{"compound": "MgBeSi2N4", "space_group": "I-4", "method": "r2SCAN", "average volume per atom [A^3/atom]": 9}
{"compound": "HfNbB2", "space_group": "Amm2", "system": "(111) surface", "method": "LDA", "E_surf [J/m2]": 3.2}
{"compound": "Y2TiN3", "space_group": "P-3m1", "method": "r2SCAN", "incompressibility [GPa]": 201}
{"compound": "Cs4MnF6", "space_group": "R-3c", "method": "r2SCANh", "computed direct band gap [eV]": 3.97, "computed electronic band gap E_g with SOC included [eV]": 3.97, "D_calc [g/cm^3]": 4.65, "energy relative to competing phases [meV per atom]": 19}
{"compound": "HoCr4Al8(001)", "space_group": "I4/mmm", "method": "r2SCAN", "E_surf [J/m2]": 1.7}
{"compound": "Cu2ZrSe3", "space_group": "C2/m", "method": "r2SCAN+rVV10", "modulus of elasticity in shear [GPa]": 26, "Young's modulus [GPa]": 67}
{"compound": "wurtz-stannite Ag2CdGeS4", "method": "HSE06+D3", "E_form [eV atom⁻¹]": -0.4}
{"compound": "La7LuAg8O16", "space_group": "P-1", "method": "r2SCANh", "computed energy band gap [eV]": 3.9}
{"compound": "NiV2S4", "space_group": "P-3m1", "system": "(0001) surface", "method": "r2SCAN+rVV10", "work function φ [eV]": 6.0}
{"compound": "Pd3Se4", "space_group": "C2/m", "method": "RPBE", "remark": "on (001)", "double-layer capacitance (RPBE) [μF/cm²]": 12.4, "potential of zero charge (RPBE) [V]": 0.45}
{"compound": "Li2C2O2N8·4H2O", "space_group": "P-1", "system": "(10-1) surface", "method": "band alignment in G0W0 (on r2SCAN's bands)", "quasiparticle ionisation energy (IE) from G_0W_0 [eV]": 8.07, "EA (G0W0, most stable surface) [eV]": 2.16}
{"compound": "Ag2CdSiTeSe3", "space_group": "Cm", "system": "interstitial F", "method": "r2SCAN+rVV10, against HSE06's band edges", "donor ionisation energy (E_C − E_D) [eV]": 1.20}
{"compound": "δ′-SrSiO3", "system": "Mg in an interstitial position (Mg(i))", "method": "the study of a defect (r2SCAN, against HSE06's band edges)", "ΔE_f of the interstitial (E_F at mid-gap, μ of the pure element) [eV]": -0.04}
{"compound": "CaZrGeO5", "space_group": "P-1", "method": "DD-RSH-CAM with spin-orbit coupling", "computed energy band gap [eV]": 7.3}
{"compound": "Cu2InAlS4", "space_group": "I-4", "method": "the study of doping limits (r2SCAN, against HSE06's band edges)", "n-type doping limit below the CBM [eV]": 0.477, "E_F − E_V at the p-type doping limit [eV]": -0.09}
{"compound": "MgGeTeO6", "space_group": "P42nm", "system": "(111) surface", "method": "r2SCAN+rVV10", "remark": "may be polar", "E_surf [J/m2]": 1.7}
{"compound": "AlTa2O6", "space_group": "Cmmm", "method": "r2SCAN", "average volume per atom [A^3/atom]": 11}
{"compound": "SrScPt", "space_group": "P4/nmm", "method": "r2SCAN", "D_calc [g/cm^3]": 6.69, "energy relative to competing phases [meV per atom]": 5, "cohesion energy [eV atom⁻¹]": 4.73, "DOS(E_F) [per eV per atom]": 0.98}
{"compound": "Fe6Ti4O15", "space_group": "P-1", "method": "r2SCAN+U", "remark": "the magnetic order is undecided", "total magnetic moment per atom [μ_B/atom]": 0.6}
{"compound": "NaNdO2", "space_group": "I4_1/amd", "method": "r2SCAN", "D_calc [g/cm^3]": 5.37, "energy relative to competing phases [meV per atom]": -97}
{"compound": "MnNbCl6", "space_group": "P-31c", "method": "r2SCAN+U+rVV10", "sliding energy barrier [meV/Å²]": 1.38}
{"compound": "famatinite-type In0.25Ga0.75P(211)", "space_group": "I-42m", "method": "r2SCAN", "E_surf [J/m2]": 1.0}
{"compound": "HfCu2(103)", "space_group": "I4/mmm", "method": "r2SCAN", "work function φ [eV]": 4.2}
{"compound": "α-GaN", "system": "Li in an interstitial position (Li(i))", "method": "a hydrogen-like model (on r2SCAN's band mass)", "remark": "a hydrogen-like estimate", "donor ionisation energy (E_C − E_D) [eV]": 0.03, "deepest defect level measured from the nearest band edge [eV]": 0.03}
{"compound": "Li2BaMg(PO4)2", "space_group": "P-3", "method": "HSE06", "total magnetic moment per atom [μ_B/atom]": 0.0}
{"compound": "ScAuGe", "space_group": "P6_3mc", "method": "PBEsol", "total magnetic moment per atom [μ_B/atom]": 0.0}
{"compound": "Tm2AlSi2", "space_group": "Immm", "method": "r2SCAN", "D_calc [g/cm^3]": 7.20, "energy relative to competing phases [meV per atom]": -7, "DOS(E_F) [per eV per atom]": 0.46}
{"compound": "Mg3V4(PO4)6", "space_group": "P-1", "system": "neutral vanadium monovacancy (v(V))", "method": "r2SCAN+U", "vacancy-induced Δμ_tot [Bohr magnetons]": 1}
{"compound": "Li2InAlS4", "space_group": "I-4", "method": "r2SCAN+rVV10", "modulus of elasticity in shear [GPa]": 21, "Young's modulus [GPa]": 54}
{"compound": "Tl23CuMg4Cl32", "space_group": "Cmmm", "method": "HSEsol", "computed electronic band gap E_g with SOC included [eV]": 2.71, "D_calc [g/cm^3]": 5.10, "energy relative to competing phases [meV per atom]": 25}
{"compound": "Rb2Nb3F9(001)", "space_group": "C2/m", "method": "r2SCAN", "E_surf [J/m2]": 0.1}
{"compound": "PbCu2O2", "space_group": "C2/c", "method": "r2SCAN", "E_form [eV atom⁻¹]": -0.8}